Calculated properties

Bi2OSe2 (space group P4/nmm) by the Wannier-Mott model (on r2SCAN's masses and permittivity) (remark: by the Wannier-Mott model) -> theoretical Eb of the optical-gap exciton 0.01 eV
As4Se4 (space group P2_1/c) by the Wannier-Mott model (on r2SCAN's masses and permittivity) (remark: by the Wannier-Mott model) -> theoretical Eb of the optical-gap exciton 0.05 eV
RhAgS2 (space group P2_1/m) by the Wannier-Mott model (on r2SCAN's masses and permittivity) (remark: by the Wannier-Mott model) -> theoretical Eb of the optical-gap exciton 0.02 eV
ordered MoTe1.5Se0.5 (space group P3m1) by the Wannier-Mott model (on r2SCAN's masses and permittivity) (remark: by the Wannier-Mott model) -> theoretical Eb of the optical-gap exciton 0.03 eV
Zn2SiS4 (space group I-42m) by the Wannier-Mott model (on r2SCAN's masses and permittivity) (remark: by the Wannier-Mott model) -> theoretical Eb of the optical-gap exciton 0.11 eV
HgMg26Se27 (space group Fm-3m) by the Wannier-Mott model (on r2SCAN's masses and permittivity) (remark: by the Wannier-Mott model) -> theoretical Eb of the optical-gap exciton 0.12 eV
KGe3AsP2 (space group Pmc21) by the Wannier-Mott model (on r2SCAN's masses and permittivity) (remark: by the Wannier-Mott model) -> theoretical Eb of the optical-gap exciton 0.07 eV
ordered Ge0.125Si0.875 (space group P-43m) by the Wannier-Mott model (on r2SCAN's masses and permittivity) (remark: by the Wannier-Mott model) -> theoretical Eb of the optical-gap exciton 0.01 eV
InCd2AgS4 (space group I-42m) by the Wannier-Mott model (on r2SCAN's masses and permittivity) (remark: by the Wannier-Mott model) -> theoretical Eb of the optical-gap exciton 0.04 eV
BiSb3S6 (space group Pmc21) by the Wannier-Mott model (on r2SCAN's masses and permittivity) (remark: by the Wannier-Mott model) -> theoretical Eb of the optical-gap exciton 0.03 eV
TlGe3SbTe5 (space group R3m) by the Wannier-Mott model (on r2SCAN's masses and permittivity) (remark: by the Wannier-Mott model) -> theoretical Eb of the optical-gap exciton 0.00 eV
Ba3AsP2 (space group P-62m) by the Wannier-Mott model (on r2SCAN's masses and permittivity) (remark: by the Wannier-Mott model) -> theoretical Eb of the optical-gap exciton 0.08 eV